First-principles data

CaCu2AgZn2 (space group P-3m1)
functional: HSE06
computed bandgap: 0.0 eV

L12 Pd3Sn (space group Pm-3m), -0.75% biaxial strain in the (111) plane
functional: r2SCAN
computed bandgap: 0.0 eV

copper(III) fluoride (space group P6322)
functional: sX-LDA
computed bandgap: 0.0 eV

N6NbTi2W3 (space group R3)
functional: vdW-DF-cx
computed bandgap: 0.0 eV